| compound | space group | method | result |
|---|---|---|---|
| tetragonal LiKS | P4/nmm | r2SCAN meta-GGA | potassium 3p occupation number per atom 6.0; potassium 3p band centre (filled states only, valence band top at zero) -13.27 eV; sulfur 3p occupation number per atom 5.4; sulfur 3p band centre (filled states only, valence band top at zero) -0.96 eV |
| orthorhombic InCa3H2 | Cmcm | r2SCAN meta-GGA | indium 5s occupation number per atom 1.6; centre of gravity of the occupied In 5s states with respect to the Fermi energy -4.89 eV; indium 5p occupation number per atom 3.5; centre of gravity of the occupied In 5p states with respect to the Fermi energy -0.81 eV; hydrogen 1s occupation number per atom 1.7; centre of gravity of the occupied H 1s states with respect to the Fermi energy -4.29 eV |
| cubic Sn13Ru4La3 | Pm-3n | r2SCAN meta-GGA | lanthanum 5d occupation number per atom 2.2; centre of gravity of the occupied La 5d states with respect to the Fermi energy -2.60 eV; lanthanum 4f occupation number per atom 0.2; centre of gravity of the occupied La 4f states with respect to the Fermi energy -1.49 eV; ruthenium 4d occupation number per atom 7.6; centre of gravity of the occupied Ru 4d states with respect to the Fermi energy -2.07 eV |
| triclinic Ti7Fe9O24 | P1 | r²SCAN+U | iron 3d occupation number per atom 6.0; iron 3d band centre (filled states only, valence band top at zero) -4.21 eV; titanium 3d occupation number per atom 1.9; titanium 3d band centre (filled states only, valence band top at zero) -4.88 eV; oxygen 2p occupation number per atom 5.0; oxygen 2p band centre (filled states only, valence band top at zero) -4.33 eV |
| monoclinic Ru3LaBa4O12 | C2/m | r2SCAN meta-GGA | ruthenium 4d occupation number per atom 5.8; ruthenium 4d band centre (filled states only, valence band top at zero) -4.29 eV; oxygen 2p occupation number per atom 4.9; oxygen 2p band centre (filled states only, valence band top at zero) -3.63 eV |
| CeMnIrSi2 | I-4m2 | r2SCAN meta-GGA | cerium 5d occupation number per atom 2.5; centre of gravity of the occupied Ce 5d states with respect to the Fermi energy -2.92 eV; cerium 4f occupation number per atom 1.1; centre of gravity of the occupied Ce 4f states with respect to the Fermi energy -0.46 eV; manganese 3d occupation number per atom 5.6; centre of gravity of the occupied Mn 3d states with respect to the Fermi energy -3.01 eV |
| rhombohedral InCuRhSr | R3m | r2SCAN meta-GGA | indium 5p occupation number per atom 2.6; centre of gravity of the occupied In 5p states with respect to the Fermi energy -2.59 eV |
| orthorhombic Bi3TlO4Cl2 | Amm2 | r²SCAN+rVV10 | bismuth 6p occupation number per atom 1.4; bismuth 6p band centre (filled states only, valence band top at zero) -3.87 eV; oxygen 2p occupation number per atom 4.9; oxygen 2p band centre (filled states only, valence band top at zero) -3.05 eV; chlorine 3p occupation number per atom 5.6; chlorine 3p band centre (filled states only, valence band top at zero) -2.33 eV |
| tetragonal URb2OCl5 | I4mm | r²SCAN+U | oxygen 2p occupation number per atom 4.3; oxygen 2p band centre (filled states only, valence band top at zero) -2.67 eV; chlorine 3p occupation number per atom 5.4; chlorine 3p band centre (filled states only, valence band top at zero) -2.17 eV |
| La2Pt6Ge | C2/m | r2SCAN meta-GGA | lanthanum 5d occupation number per atom 2.1; centre of gravity of the occupied La 5d states with respect to the Fermi energy -3.47 eV; lanthanum 4f occupation number per atom 0.2; centre of gravity of the occupied La 4f states with respect to the Fermi energy -2.66 eV; platinum 5d occupation number per atom 9.0; centre of gravity of the occupied Pt 5d states with respect to the Fermi energy -3.39 eV |
| hexagonal Au2RhMg3Y3 | P-62m | r2SCAN meta-GGA | yttrium 4d occupation number per atom 2.2; centre of gravity of the occupied Y 4d states with respect to the Fermi energy -2.13 eV; rhodium 4d occupation number per atom 8.8; centre of gravity of the occupied Rh 4d states with respect to the Fermi energy -2.28 eV; gold 5d occupation number per atom 9.6; centre of gravity of the occupied Au 5d states with respect to the Fermi energy -5.27 eV |
| rhombohedral NaClF2 | R-3m | r2SCAN meta-GGA | chlorine 3p occupation number per atom 4.6; chlorine 3p band centre (filled states only, valence band top at zero) -1.80 eV; fluorine 2p occupation number per atom 5.5; fluorine 2p band centre (filled states only, valence band top at zero) -3.56 eV |
| tetragonal AgMg4Y5 | P4/mmm | r2SCAN meta-GGA | yttrium 4d occupation number per atom 2.4; centre of gravity of the occupied Y 4d states with respect to the Fermi energy -1.18 eV; silver 4d occupation number per atom 9.7; centre of gravity of the occupied Ag 4d states with respect to the Fermi energy -5.14 eV |
| orthorhombic PtBa2O3 | Immm | r2SCAN meta-GGA | barium 5p occupation number per atom 5.9; barium 5p band centre (filled states only, valence band top at zero) -12.22 eV; platinum 5d occupation number per atom 8.3; platinum 5d band centre (filled states only, valence band top at zero) -3.07 eV; oxygen 2p occupation number per atom 5.1; oxygen 2p band centre (filled states only, valence band top at zero) -3.26 eV |
| monoclinic Al2Ga6Mg | C2/c | r2SCAN meta-GGA | gallium 4s occupation number per atom 1.1; centre of gravity of the occupied Ga 4s states with respect to the Fermi energy -6.19 eV; gallium 4p occupation number per atom 2.2; centre of gravity of the occupied Ga 4p states with respect to the Fermi energy -3.81 eV; aluminum 3p occupation number per atom 1.9; centre of gravity of the occupied Al 3p states with respect to the Fermi energy -4.61 eV |
| monoclinic Cr4Si2O7Br2 | Pc | r²SCAN+U | chromium 3d occupation number per atom 4.4; chromium 3d band centre (filled states only, valence band top at zero) -1.82 eV; silicon 3p occupation number per atom 0.9; silicon 3p band centre (filled states only, valence band top at zero) -6.98 eV; oxygen 2p occupation number per atom 5.1; oxygen 2p band centre (filled states only, valence band top at zero) -5.50 eV |
| triclinic Cs2(C6HO4Cl2)2(C6H2O4Cl2)·6H2O | P-1 | r²SCAN+rVV10 | oxygen 2p occupation number per atom 4.7; oxygen 2p band centre (filled states only, valence band top at zero) -4.46 eV; chlorine 3p occupation number per atom 5.0; chlorine 3p band centre (filled states only, valence band top at zero) -3.62 eV |
| monoclinic GaFe2Sc8 | C2/m | r2SCAN meta-GGA | scandium 3d occupation number per atom 1.9; centre of gravity of the occupied Sc 3d states with respect to the Fermi energy -1.40 eV; iron 3d occupation number per atom 6.9; centre of gravity of the occupied Fe 3d states with respect to the Fermi energy -2.02 eV; gallium 4s occupation number per atom 1.3; centre of gravity of the occupied Ga 4s states with respect to the Fermi energy -6.32 eV |
| orthorhombic Ir2Rh3Sr2B4 | Fmmm | r2SCAN meta-GGA | rhodium 4d occupation number per atom 8.3; centre of gravity of the occupied Rh 4d states with respect to the Fermi energy -2.65 eV; iridium 5d occupation number per atom 7.9; centre of gravity of the occupied Ir 5d states with respect to the Fermi energy -3.67 eV; boron 2p occupation number per atom 2.5; centre of gravity of the occupied B 2p states with respect to the Fermi energy -3.83 eV |
| Ni3Ti-type Pt3Ti | - | r2SCAN meta-GGA | titanium 3d occupation number per atom 2.7; centre of gravity of the occupied Ti 3d states with respect to the Fermi energy -3.30 eV; platinum 5d occupation number per atom 8.9; centre of gravity of the occupied Pt 5d states with respect to the Fermi energy -3.99 eV |
| rhombohedral Bi2HgK2Rb2 | R-3m | r²SCAN+rVV10 | rubidium 4p occupation number per atom 6.0; rubidium 4p band centre (filled states only, valence band top at zero) -12.13 eV; potassium 3p occupation number per atom 6.0; potassium 3p band centre (filled states only, valence band top at zero) -14.73 eV; mercury 5d occupation number per atom 9.9; mercury 5d band centre (filled states only, valence band top at zero) -7.09 eV |
| LaAg2GaSn | P4/nmm | r2SCAN meta-GGA | lanthanum 5d occupation number per atom 2.1; centre of gravity of the occupied La 5d states with respect to the Fermi energy -2.04 eV; lanthanum 4f occupation number per atom 0.1; centre of gravity of the occupied La 4f states with respect to the Fermi energy -1.42 eV; silver 4d occupation number per atom 9.7; centre of gravity of the occupied Ag 4d states with respect to the Fermi energy -5.29 eV |
| monoclinic AcBa5S6 | C2/m | r²SCAN+rVV10 | barium 5p occupation number per atom 6.0; centre of gravity of the occupied Ba 5p states with respect to the Fermi energy -14.31 eV; actinium 6d occupation number per atom 2.0; actinium 5f occupation number per atom 0.4; centre of gravity of the occupied Ac 5f states with respect to the Fermi energy -3.64 eV; sulfur 3p occupation number per atom 5.3 |
| triclinic C12H8N2O4S3 | P-1 | r²SCAN+rVV10 | nitrogen 2p occupation number per atom 1.8; nitrogen 2p band centre (filled states only, valence band top at zero) -8.06 eV; sulfur 3p occupation number per atom 3.8; sulfur 3p band centre (filled states only, valence band top at zero) -2.82 eV |
| monoclinic C3H3N5O4 | P2_1/c | r²SCAN+rVV10 | nitrogen 2p occupation number per atom 2.8; nitrogen 2p band centre (filled states only, valence band top at zero) -4.72 eV |
| Sc2Ti2Ge2N | I4/mmm | r2SCAN meta-GGA | germanium 4p occupation number per atom 3.3; centre of gravity of the occupied Ge 4p states with respect to the Fermi energy -2.72 eV; nitrogen 2p occupation number per atom 4.1; centre of gravity of the occupied N 2p states with respect to the Fermi energy -5.34 eV |
| orthorhombic InNi2Ca6 | Immm | r2SCAN meta-GGA | nickel 3d occupation number per atom 9.1; centre of gravity of the occupied Ni 3d states with respect to the Fermi energy -1.53 eV; indium 5s occupation number per atom 1.7; centre of gravity of the occupied In 5s states with respect to the Fermi energy -5.15 eV; indium 5p occupation number per atom 3.7; centre of gravity of the occupied In 5p states with respect to the Fermi energy -1.14 eV |
| monoclinic Zn2RuPa | P2_1/m | r2SCAN meta-GGA | zinc 3d occupation number per atom 9.9; centre of gravity of the occupied Zn 3d states with respect to the Fermi energy -7.35 eV |
| orthorhombic Zn5Mg12Ca | Immm | r2SCAN meta-GGA | zinc 3d occupation number per atom 10; centre of gravity of the occupied Zn 3d states with respect to the Fermi energy -7.60 eV |
| monoclinic Nb2HgO6 | C2/m | r2SCAN meta-GGA | mercury 5d occupation number per atom 9.8; mercury 5d band centre (filled states only, valence band top at zero) -4.95 eV; niobium 4d occupation number per atom 2.5; niobium 4d band centre (filled states only, valence band top at zero) -4.05 eV; oxygen 2p occupation number per atom 4.9; oxygen 2p band centre (filled states only, valence band top at zero) -2.94 eV |
| cubic In4Ni4Sr3 | I-43m | r2SCAN meta-GGA | nickel 3d occupation number per atom 8.9; centre of gravity of the occupied Ni 3d states with respect to the Fermi energy -1.67 eV; indium 5s occupation number per atom 1.5; centre of gravity of the occupied In 5s states with respect to the Fermi energy -5.61 eV; indium 5p occupation number per atom 2.6; centre of gravity of the occupied In 5p states with respect to the Fermi energy -2.05 eV |
| orthorhombic In2Sr3Ge | Cmcm | r2SCAN meta-GGA | germanium 4p occupation number per atom 3.7; centre of gravity of the occupied Ge 4p states with respect to the Fermi energy -1.49 eV |